Computed values

PET-OMat-S (machine-learned potential) run on ordered ZnS0.4Se0.4Te0.2 (R3m) (remark: without LO-TO splitting) finished: highest Γ-point phonon frequency = 238 cm⁻¹
MACE-MPA-0 (machine-learned potential) run on Co4Ga3Ge (R-3m) (remark: without LO-TO splitting) finished: highest Γ-point phonon frequency = 220 cm⁻¹
MACE-MPA-0 (machine-learned potential) run on hcp Ni (P63/mmc) (remark: without LO-TO splitting) finished: highest Γ-point phonon frequency = 284 cm⁻¹
DFT (PBEsol) run on Mn3VRh4 (Im-3m) (remark: without LO-TO splitting) finished: highest Γ-point phonon frequency = 280 cm⁻¹
PET-OMat-S (machine-learned potential) run on ZrTaTi2Si4 (Pmmm) (remark: without LO-TO splitting) finished: highest Γ-point phonon frequency = 377 cm⁻¹
MACE-MPA-0+D3(BJ) (machine-learned potential) run on MgSc2SnO6 (P-3m1) (remark: without LO-TO splitting) finished: highest Γ-point phonon frequency = 830 cm⁻¹
MACE-MPA-0 (machine-learned potential) run on Pd12Ag3Sn (P4/mmm) (remark: without LO-TO splitting) finished: highest Γ-point phonon frequency = 183 cm⁻¹
PET-MAD-S 1.6 (machine-learned potential) run on antiperovskite Lu3AlC, same cell size and shape as Lu3TlC (remark: without LO-TO splitting) finished: highest Γ-point phonon frequency = 415 cm⁻¹
SevenNet-l3i5 (machine-learned potential) run on Au2Al2GeO6 (C2/m) (remark: without LO-TO splitting) finished: highest Γ-point phonon frequency = 623 cm⁻¹
HSE06 hybrid DFT run on Li7Ni2 (P-31m) (remark: without LO-TO splitting) finished: highest Γ-point phonon frequency = 469 cm⁻¹
MACE-MPA-0 (machine-learned potential) run on Pb3SnMgTe5 (R3m) (remark: without LO-TO splitting) finished: highest Γ-point phonon frequency = 190 cm⁻¹
DFT (PBEsol) run on AgYTe2 (I-42d) (remark: without LO-TO splitting) finished: highest Γ-point phonon frequency = 183 cm⁻¹
r2SCAN+D3(BJ) run on AsCl3 (R-3), pressurized to 1.5 GPa (remark: without LO-TO splitting) finished: highest Γ-point phonon frequency = 392 cm⁻¹
DFT (PBEsol) run on Li2GeSe3 (Cm) (remark: without LO-TO splitting) finished: highest Γ-point phonon frequency = 467 cm⁻¹
MACE-MPA-0 (machine-learned potential) run on TiTaCr (Imma) (remark: without LO-TO splitting) finished: highest Γ-point phonon frequency = 248 cm⁻¹
DFT-LDA run on GeSSe (P2) (remark: without LO-TO splitting) finished: highest Γ-point phonon frequency = 402 cm⁻¹